Calculated properties

crystal, case, method, remark, result
a-SiO2 functionalized with OH at 4.1 groups/nm², "C atom (in C7H9O2Si; bonded to H and 2 C; one of 5 alike) of the adsorbed product of the step O-SiPh(OMe)2* + H2O → O-SiPh(OH)(OMe)* + MeOH (earlier: SiPh(OMe)3 binds at O-H and loses OMe as MeOH), coverage 0.69 per nm²", HSE06 ΔSCF on r²SCAN+rVV10 geometries, "not checked against measurements; one small patch, and a learned potential made the glass; the surface is metastable, as it has a lower form; the product may have lower forms", "core-level C 1s binding-energy shift (relative to C bonded to H and 2 C in gaseous SiPh(OMe)3, 1.39 and 1.40 Å from its heavy neighbours) -0.29 eV"
Si(100)-(2×1):H with H–Si–Si–H dimers, "C atom (in C5H6F3O2; bonded to 3 F and C) of reacted trifluoroacetylacetone (enol) (turned into C5H6F3O2 (with H from the slab, on Si)), coverage 0.85 per nm²", HSE06 ΔSCF on r²SCAN+rVV10 geometries, not checked against measurements; other products may be lower, core-level C 1s binding-energy shift (relative to C bonded to 3 F and C in gaseous Htfac) -1.61 eV
clean C54 TiSi2(001) surface, "C atom (bonded to 3 H and Si; one of 3 alike) of intact adsorbed SiMe3(NMe2), coverage 0.64 per nm²", RPBE ΔSCF on r²SCAN+rVV10 geometries, "not checked against measurements; the thin slab distorts; the surface is metastable, as it has a lower form; a bond of the surface opens; the hole is probably overscreened in this small cell; a charge-transfer final state, so the main line may lie higher", "C 1s BE shift from C attached to 3 H and one Si in TMSDMA vapor, after addition of the adsorbate-free substrate's work function -0.49 eV"
bare Ru(0001) surface, "C atom (in C2H6N; bonded to 3 H and N; one of 2 alike) of the adsorbed product of the step Ti(NMe2)4 → Ti(NMe2)3* + NMe2*, coverage 0.99 per nm²", RPBE ΔSCF on r²SCAN+rVV10 geometries, not checked against measurements; the product may have lower forms, C 1s binding energy shift with respect to C bound to 3 H and one N in gas-phase TDMAT (work function of the adsorbate-free surface added) -0.72 eV